[MVS] lanthanum lutetium silver sulfide (LaLu4AgS8) [R3m, rhombohedral]: calculated E_gap = 2.53 eV